First-principles data

1. Ag16HgZn7Si8Se32 (I-4), (100) surface: DFT (r2SCAN) surface energy per unit area 0.81 J m-2
2. (001)-oriented tetragonal In3 Os1 surface (P4$_{2}$/mnm): r2SCAN+rVV10 (remark: may be polar) surface energy per unit area 1.45 J m-2
3. (211)-oriented cubic Al1 N1 Y3 surface (Pm$\bar{3}$m): r2SCAN+rVV10 surface energy per unit area 1.66 J m-2
4. (123)-oriented orthorhombic Ga9 Ni2 Y3 surface (Immm), spin-unpolarized: DFT (r2SCAN) surface energy per unit area 1.20 J m-2